r2SCAN run on CaLuMn₄Si₄ (No. 123) finished: atomic volume = 16.8 Å^3/atom